{"formula": "(H3O)CdCl3", "sg": "Pnma", "xc": "r2SCAN+rVV10", "electron effective mass [m_e]": 0.45}
{"formula": "Ba4P2O", "sg": "Cmce", "xc": "r2SCAN+rVV10", "electron effective mass [m_e]": 0.46}
{"formula": "Rb2NaNi2F7", "sg": "I4/mmm", "xc": "r2SCAN+U", "electron effective mass [m_e]": 4.50}
{"formula": "Na4TbY3Te8", "sg": "R-3m", "xc": "r2SCAN+rVV10", "electron effective mass [m_e]": 0.47}
{"formula": "SrHCl3", "sg": "P2_1/c", "xc": "r²SCAN", "electron effective mass [m_e]": 0.44}
{"formula": "Tl3BiNp2O9", "sg": "P-3m1", "xc": "r²SCAN", "electron effective mass [m_e]": 3.80}
{"formula": "wurtzite LiCl", "xc": "r²SCAN", "electron effective mass [m_e]": 0.53}
{"formula": "Fr2KMoF6", "sg": "Fm-3m", "xc": "r2SCAN+U", "electron effective mass [m_e]": 0.41}
{"formula": "Tl2GeIBrCl2", "sg": "I4mm", "xc": "r2SCAN+rVV10", "electron effective mass [m_e]": 0.32}
{"formula": "AgCrSnS3", "sg": "Cmcm", "xc": "r²SCAN", "electron effective mass [m_e]": 1.10}
{"formula": "Fr2CeAgCl6", "sg": "Fm-3m", "xc": "r2SCAN+U", "electron effective mass [m_e]": 16.00}
{"formula": "CrTa2O6", "sg": "P-1", "xc": "r2SCAN+U", "electron effective mass [m_e]": 1.70}
{"formula": "CsHgHF6", "sg": "Cm", "xc": "r²SCAN", "electron effective mass [m_e]": 5.30}
{"formula": "CaB2C2", "sg": "I4/mcm", "xc": "r²SCAN", "electron effective mass [m_e]": 0.60}
{"formula": "Mg4MnS5", "sg": "C2/m", "xc": "r²SCAN", "electron effective mass [m_e]": 3.70}
{"formula": "PbSnBrCl3", "sg": "Cmcm", "xc": "r2SCAN+rVV10", "electron effective mass [m_e]": 0.42}
{"formula": "Rb2KNiF6", "sg": "I4/mmm", "xc": "r2SCAN+U", "electron effective mass [m_e]": 4.40}
{"formula": "Rb2HgO2", "sg": "I4/mmm", "xc": "r²SCAN", "electron effective mass [m_e]": 1.10}
{"formula": "C12H12Cl2N2Pt", "sg": "C2/c", "xc": "r2SCAN+rVV10", "electron effective mass [m_e]": 4.20}
{"formula": "Na6GaAs3", "sg": "P-1", "xc": "r²SCAN", "electron effective mass [m_e]": 0.17}
{"formula": "Tl3WO3F3", "sg": "R3", "xc": "r²SCAN", "electron effective mass [m_e]": 0.84}
{"formula": "Rb5ClF4", "sg": "C2/m", "xc": "r2SCAN+rVV10", "electron effective mass [m_e]": 0.47}
{"formula": "YScH2Cl4", "sg": "P-6m2", "xc": "r2SCAN+rVV10", "electron effective mass [m_e]": 4.00}
{"formula": "LiCmTiO4", "sg": "P4/nmm", "xc": "r²SCAN", "electron effective mass [m_e]": 0.92}
{"formula": "C14H13BrN2OS", "sg": "P-1", "xc": "r2SCAN+rVV10", "electron effective mass [m_e]": 18.00}
{"formula": "KSn2Br5", "sg": "I4/mcm", "xc": "r2SCAN+rVV10", "electron effective mass [m_e]": 0.43}
{"formula": "C3H4N4O", "sg": "P2_1/c", "xc": "r2SCAN+rVV10", "electron effective mass [m_e]": 1.50}
{"formula": "Cs2NaVBr6", "sg": "Fm-3m", "xc": "r2SCAN+U+rVV10", "electron effective mass [m_e]": 9.10}
{"formula": "K4Mg2PbSn", "sg": "Amm2", "xc": "r²SCAN", "electron effective mass [m_e]": 0.22}
{"formula": "Cu3(TeO3)2I2", "sg": "C2/m", "xc": "r2SCAN+rVV10", "electron effective mass [m_e]": 1.50}
{"formula": "RbIBr2", "sg": "P6_3/mmc", "xc": "r2SCAN+rVV10", "electron effective mass [m_e]": 0.93}
{"formula": "Rh(SO4)F", "sg": "P-1", "xc": "r²SCAN", "electron effective mass [m_e]": 2.80}